Computed values

GGA-PBEsol gives a two-dimensional structure of alpha-MoO3 (2 layers) a mh* (harmonic average over directions) of 1.162 m0.

PBE+D3 predicts that a two-dimensional structure of ordered In0.25Ga0.75Se [#8] (2 layers) has a mh* (harmonic average over directions) of 1.839 m0.